{"formula": "Cu₅Hg₂Ga₅Cl₂₄", "sg": "P2, no. 3", "xc": "HSE06", "calculated band gap [eV]": 1.79}
{"formula": "In₂O₃ supercell containing an extra 1 Ga, 1 Sn and 1 H and missing 2 In and 1 O (net charge +2, configuration 130232)", "xc": "r2SCAN", "energy relative to the initial configuration [eV]": 0.14}
{"formula": "PbInBr3", "sg": "Cmcm", "xc": "r²SCAN+rVV10", "mass density [g cm⁻³]": 5.54, "energy relative to competing phases [meV/atom]": 27, "cohesive energy (E_coh) [eV/atom]": 2.95}
{"formula": "Ag deposited on Pd(100) at 425 K and 100 ML/s", "xc": "PBE barriers and bonds in kinetic Monte Carlo", "decimal logarithm of the island density per square centimetre": 12.60, "seed-layer fraction not covered at 1 monolayers [%]": 7.57}
{"formula": "CuAlGeSe₄", "sg": "I4̄, no. 82", "case": "(100) facet", "xc": "r²SCAN+rVV10", "VBM depth below vacuum (semi-local functional) [eV]": 6.07, "electron affinity at the semilocal level [eV]": 4.71}
{"formula": "Ni₄Si₈H", "sg": "P4mm, no. 99", "case": "spin-unpolarized", "xc": "r2SCAN", "E_f [eV/atom]": -0.19}
{"formula": "Y₂NBr₂", "sg": "R3̄m, no. 166", "xc": "rev-vdW-DF2", "mass density [g cm⁻³]": 5.25, "energy relative to competing phases [meV/atom]": -47, "density of states at the Fermi level [per eV per atom]": 0.29}
{"formula": "K2ThP2", "sg": "P-3m1", "xc": "r2SCAN", "mass density [g cm⁻³]": 4.07, "energy relative to competing phases [meV/atom]": 46, "cohesive energy (E_coh) [eV/atom]": 3.79}
{"formula": "TlLaOF₂", "sg": "R3̄m, no. 166", "xc": "vdW-DF-cx", "mass density [g cm⁻³]": 6.95, "energy relative to competing phases [meV/atom]": 40}
{"formula": "Cs₂LiScBr₆", "sg": "P3̄m1, no. 164", "xc": "r²SCAN+rVV10", "mass density [g cm⁻³]": 4.18, "energy relative to competing phases [meV/atom]": -20, "cohesive energy (E_coh) [eV/atom]": 3.66}
{"formula": "DyHfGa₆", "sg": "Fm3̄m, no. 225", "xc": "r2SCAN", "mass density [g cm⁻³]": 8.87, "energy relative to competing phases [meV/atom]": 37, "density of states at the Fermi level [per eV per atom]": 0.20}
{"formula": "AgPb₇I₁₆", "sg": "C2/m, no. 12", "xc": "rev-vdW-DF2", "E_f [eV/atom]": -0.55}
{"formula": "rock-salt LuS", "sg": "Fm-3m", "xc": "r²SCAN+rVV10", "mass density [g cm⁻³]": 9.02, "energy relative to competing phases [meV/atom]": -35, "cohesive energy (E_coh) [eV/atom]": 5.95, "density of states at the Fermi level [per eV per atom]": 0.40}
{"formula": "PbBiReO₇", "sg": "P3̄, no. 147", "xc": "r²SCAN+rVV10", "V/N [A^3/atom]": 16.8}
{"formula": "Y₂NiIr", "sg": "Fm3̄m, no. 225", "case": "(331) facet, spin-unpolarized", "xc": "r2SCAN", "γ_surf [J/m2]": 1.38}
{"formula": "ScTiSb", "sg": "Cmcm, no. 63", "xc": "r²SCAN+rVV10", "E_f [eV/atom]": -0.79}
{"formula": "threefold-coordinated oxygen vacancy adjacent to Al in HfO₂ at Δμ(O) = −4 eV", "xc": "VASP (PBEsol, Makov-Payne)", "thermal trap depth of the first electron [eV]": 0.746, "defect relaxation energy for the first captured electron [eV]": 1.03, "binding energy [eV]": 1.27}
{"formula": "Ba₃Pd₂Ag₂", "sg": "Immm, no. 71", "xc": "r2SCAN", "E_f [eV/atom]": -0.42}
{"formula": "Dy₆Ni₁₆Ge₇", "sg": "Fm3̄m, no. 225", "xc": "r2SCAN", "remark": "4f levels left out", "calculated band gap [eV]": 0.00}
{"formula": "Pb₇BeI₁₆", "sg": "Cm, no. 8", "xc": "rev-vdW-DF2", "net spin moment [μ_B/atom]": 0.00}
{"formula": "CaBe2Ge2-type HoIr₂Si₂", "case": "H at an interstitial site", "xc": "r2SCAN", "remark": "4f moments left out", "H–host binding energy for a single guest atom [eV]": -0.40, "relaxation volume of one H interstitial [Å3]": 2.2, "change in total magnetic moment of the cell on adding one H atom [μB]": 0.00}
{"formula": "Bi2CoAlO6", "sg": "R3", "xc": "r²SCAN+U, of the electrons alone, at long wavelengths", "refractive index": 2.558, "birefringence": 0.075}
{"formula": "chalcopyrite MgSiP₂", "sg": "I4̄2d, no. 122", "case": "(110) facet", "xc": "r²SCAN+rVV10", "γ_surf [J/m2]": 1.02}
{"formula": "BaGaGeH", "sg": "P3m1", "case": "(10-11) surface", "xc": "r²SCAN+rVV10", "remark": "may be polar", "γ_surf [J/m2]": 0.89}